Calculations on CuPt-ordered InAs<sub>0.5</sub>Sb<sub>0.5</sub> (+0.8% (11-20) biaxial strain) with PET-OMat-S (machine-learned potential) yield an energy relative to the unstrained structure of 1.101 meV/atom and an average in-plane normal stress (+ tensile, − compressive) of 0.653 GPa.
With rigid-ion Morse (force field), we obtain for ordered Zr<sub>0.5</sub>Ti<sub>0.5</sub>O<sub>2</sub> (Cmmm) (strained +2.25% in shear between [100] and [001]) an energy relative to the unstrained structure of 3.739 meV/atom and a shear stress component of 4.596 GPa.
Calculations on CdZn<sub>3</sub>S<sub>2</sub>Se<sub>2</sub> (R3m) (+2.4% (11-20) biaxial strain, out-of-plane dimension fixed) with MACE-MPA-0 (machine-learned potential) yield an energy relative to the unstrained structure of 10.67 meV/atom and an average in-plane normal stress (+ tensile, − compressive) of 2.871 GPa.
Calculations on CdZnSn<sub>2</sub>O<sub>6</sub> (R3) (strained +2.25% in shear between [1-100] and [0001]) with DFT (PBEsol) yield an energy relative to the unstrained structure of 0.527 meV/atom and a shear stress component of 0.619 GPa.
With r2SCAN meta-GGA, we obtain for NaLiSb<sub>2</sub>Se<sub>4</sub> (Pmm2) ([001] axis strained uniaxially by +2%) an energy relative to the unstrained structure of 0.966 meV/atom and a tension-positive uniaxial stress of 0.601 GPa.
Calculations on HfZrN (Cmmm) (-2.4% (100) biaxial strain, out-of-plane dimension fixed) with r2SCAN+rVV10 (remark: doubtful: it includes the strain energy of another functional's geometry) yield an energy relative to the unstrained structure of 47.37 meV/atom.
Calculations on rhombohedral CsGeCl<sub>3</sub> ([1-100] axis strained uniaxially by +1.5%) with SevenNet-l3i5 (machine-learned potential) yield an energy relative to the unstrained structure of 0.334 meV/atom and a tension-positive uniaxial stress of 0.205 GPa.
Calculations on NiCu3 (C2/m) (+1.5% biaxial strain in the (001) plane) with EAM (force field) yield an energy relative to the unstrained structure of 2.878 meV/atom and an average in-plane normal stress (+ tensile, − compressive) of 2.536 GPa.
Calculations on Ca<sub>2</sub>FeSbO<sub>6</sub> (P2<sub>1</sub>/m) (+4.5% (100) biaxial strain, out-of-plane dimension fixed) with MACE-MPA-0 (machine-learned potential) (remark: not the ground state) yield an energy relative to the unstrained structure of 47.62 meV/atom and an average in-plane normal stress (+ tensile, − compressive) of 12.58 GPa.
Calculations on rock-salt LaAs (Fm-3m) (+0.5% uniaxial strain along [111]) with rSCAN yield an energy relative to the unstrained structure of 0.177 meV/atom and a tension-positive uniaxial stress of 0.430 GPa.
With PET-OMAD-S+D3(BJ) (machine-learned potential), we obtain for sinoite (Si<sub>2</sub>N<sub>2</sub>O) (-2.4% (010) biaxial strain) an energy relative to the unstrained structure of 12.28 meV/atom and an average in-plane normal stress (+ tensile, − compressive) of -7.049 GPa.
Calculations on SnSi<sub>2</sub>Ge<sub>3</sub> (P3m1) ([0001] axis strained uniaxially by -1%) with GFN1-xTB (tight binding) yield an energy relative to the unstrained structure of 0.836 meV/atom and a tension-positive uniaxial stress of -1.082 GPa.
With DFT-LDA, we obtain for LiBeP (P4/nmm) (+1% (001) biaxial strain) an energy relative to the unstrained structure of 1.439 meV/atom and an average in-plane normal stress (+ tensile, − compressive) of 1.826 GPa.
Calculations on YInN<sub>2</sub> (P2<sub>1</sub>/m) (-1.5% (010) biaxial strain) with SevenNet-0+D3(BJ) (machine-learned potential) yield an energy relative to the unstrained structure of 5.593 meV/atom and an average in-plane normal stress (+ tensile, − compressive) of -4.512 GPa.
With DFT (PBE), we obtain for CuFe<sub>7</sub>C<sub>2</sub> (P4/mmm) (-0.5% (001) biaxial strain) (remark: doubtful: it includes the strain energy of another functional's geometry) an energy relative to the unstrained structure of 10.64 meV/atom.
Calculations on FePd3Cu3Al (P-4m2) (+2.4% biaxial strain in the (001) plane) with PET-OMat-S (machine-learned potential) yield an energy relative to the unstrained structure of 6.814 meV/atom and an average in-plane normal stress (+ tensile, − compressive) of 3.124 GPa.
Calculations on wurtzite AlN (+2.4% (11-20) biaxial strain) with DFT (PBEsol) yield an energy relative to the unstrained structure of 14.82 meV/atom and an average in-plane normal stress (+ tensile, − compressive) of 9.477 GPa.
With DFT (PBE), we obtain for calcite-type NaNO<sub>3</sub> (+1.5% (0001) biaxial strain, out-of-plane dimension fixed) an energy relative to the unstrained structure of 0.787 meV/atom and an average in-plane normal stress (+ tensile, − compressive) of 1.033 GPa.
Calculations on MgZnSiO<sub>4</sub> (Imma) ([010] axis strained uniaxially by -2.4%) with MACE-MPA-0 (machine-learned potential) yield an energy relative to the unstrained structure of 4.042 meV/atom and a tension-positive uniaxial stress of -5.527 GPa.
With PET-OMAD-S (machine-learned potential), we obtain for stage-1 RbC<sub>8</sub> ([010] axis strained uniaxially by +2.4%) an energy relative to the unstrained structure of 13.29 meV/atom and a tension-positive uniaxial stress of 13.20 GPa.
Calculations on Cd<sub>4</sub>Al<sub>6</sub>O<sub>12</sub>S (I-43m) ([111] axis strained uniaxially by -1%) with PET-OMat-S+D3(BJ) (machine-learned potential) yield an energy relative to the unstrained structure of 0.464 meV/atom and a tension-positive uniaxial stress of -0.965 GPa.
With DFT (PBEsol), we obtain for quartz-type BPO4 (P3121) (+1% biaxial strain in the (0001) plane) an energy relative to the unstrained structure of 0.689 meV/atom and an average in-plane normal stress (+ tensile, − compressive) of 1.677 GPa.
Calculations on Tl2Cu2SnS4 (Ibam) (+2.4% biaxial strain in the (100) plane) with PET-OMat-S (machine-learned potential) yield an energy relative to the unstrained structure of 2.407 meV/atom and an average in-plane normal stress (+ tensile, − compressive) of 0.670 GPa.
Calculations on Cs2AgBiBr6 (Fm-3m) (-2.25% uniaxial strain along [111], other dimensions held) with PET-MAD-S 1.6 (machine-learned potential) yield an energy relative to the unstrained structure of 2.034 meV/atom and a tension-positive uniaxial stress of -0.814 GPa.
Calculations on La4Zr3O12 (R-3) (-0.8% biaxial strain in the (10-10) plane) with PET-MAD-S 1.6 (machine-learned potential) yield an energy relative to the unstrained structure of 1.274 meV/atom and an average in-plane normal stress (+ tensile, − compressive) of -1.898 GPa.
With DFT (PBEsol), we obtain for GeSiC2 (R3m) (+0.5% biaxial strain in the (11-20) plane) an energy relative to the unstrained structure of 0.836 meV/atom and an average in-plane normal stress (+ tensile, − compressive) of 2.509 GPa.
With GFN1-xTB (tight binding), we obtain for ordered WS<sub>0.25</sub>Se<sub>1.75</sub> (P3m1) (-1% (0001) biaxial strain) an energy relative to the unstrained structure of 2.390 meV/atom and an average in-plane normal stress (+ tensile, − compressive) of -2.121 GPa.
With rigid-ion Morse (force field), we obtain for Ba<sub>2</sub>ZrSnO<sub>6</sub> (Fm-3m) (uniaxial strain ∥ [111]: +1.5%, transverse dimensions constant) an energy relative to the unstrained structure of 2.828 meV/atom and a tension-positive uniaxial stress of 4.129 GPa.
With SevenNet-0 (machine-learned potential), we obtain for Fe2CoNi5 (Pmmm) (-2.4% biaxial strain in the (100) plane) an energy relative to the unstrained structure of 6.151 meV/atom and an average in-plane normal stress (+ tensile, − compressive) of -3.729 GPa.
Calculations on RuPdGe<sub>2</sub> (P2<sub>1</sub>) (+1.2% (001) biaxial strain) with MACE-MPA-0 (machine-learned potential) yield an energy relative to the unstrained structure of 2.295 meV/atom and an average in-plane normal stress (+ tensile, − compressive) of 2.028 GPa.
With DFT (PBE), we obtain for Ru<sub>4</sub>Ge<sub>3</sub>C (R3) ([0001] axis strained uniaxially by +1%) an energy relative to the unstrained structure of 1.167 meV/atom and a tension-positive uniaxial stress of 2.741 GPa.
Calculations on FeGe<sub>2</sub> (Fmmm) (+2% (001) biaxial strain, out-of-plane dimension fixed) with CHGNet 0.3.0 (machine-learned potential) yield an energy relative to the unstrained structure of 6.212 meV/atom and an average in-plane normal stress (+ tensile, − compressive) of 3.349 GPa.